## La2Sb in I4/mmm
PBEsol results
density of electronic states g(E) within roughly 0.2 eV on either side of the Fermi level: 1.327 states/eV per atom

## Mo2WSn6 in C222, No. 21
r2SCAN results
density: 10.32 g/cm^3
average nearest-neighbor distance: 2.897 Å
unit-cell parameter a: 5.208 Å
unit cell dimension b: 9.017 Å
c: 7.455 Å
average distance between Mo and its 10 nearest neighbours: 2.963 Å

## ScVSi2S2 in P4mm, No. 99, neutral S vacancy defect (next to 4 Sc and 1 V), 24-atom supercell
PBE results
average outward displacement of the defect's nearest neighbors: 0.053 Å
largest displacement of a host atom: 0.123 Å

## Na3HfF8 in Cmcm
PBE results
unit-cell parameter a: 7.563 Å
unit cell dimension b: 14.51 Å
c: 7.153 Å

## TaTiSi2(010) surface in Pmc21, No. 26, 5.0 Å thick
r²SCAN+SOC results
WF: 4.5 eV

## HfSi2N4 in I-42d, No. 122
HSE06@PBE results
calculated Eg: 4.5 eV

## BiVN2F2(010) surface in Cmmm, No. 65, 3.8 Å thick
PBE results
surface energy σ: 0.2 J/m2

## C40 NbSi2 in P6422, (0001) surface, 11.0 Å film
PBE results
WF: 4.1 eV
experiment: NbSi2 (P6222): work function = 4.2 eV

## zinc-blende GaN(110) surface, 8.0 Å thick
HSE06 results
ionization potential (IP): 6.5 eV
experiment: GaN (P63mc): ionisation energy = 7.5 eV (p-type; sum of electron affinity and band gap)

## Cu3In2AlO6 in C2/m, (010) surface, 9.6 Å film
LDA results
calculated Eg: 0.2 eV

## IrCoAl2, (110) film, about 8 Å thick
r2SCAN results
WF: 5.0 eV

## ordered Ba0.5Sr0.5CrO3 in Fm-3m, No. 225, vanadium substituting for Cr, 1/8 substitution
PBEsol results
energy of substitution: -2.3 eV

## Te2GeO6(010) surface in P21/c, No. 14, 6.9 Å thick
PBEsol results
ionization potential (IP): 6.7 eV

## PtSSe in P3m1, No. 156, Bi substituting for Pt (next to 6 Se), 1/8 substitution
vdW-DF-cx results
remark: doubtful: it includes the strain energy of another functional's geometry
energy of substitution: 1.3 eV

## LaLuCO in R3m, No. 160, neutral Lu vacancy defect, 28 atoms per supercell, pure elements as reference
PBEsol results
defect formation enthalpy ΔHf: 5.8 eV

## In3Sn in I4/mmm
PBEsol results
mean atomic volume: 26 Å3/atom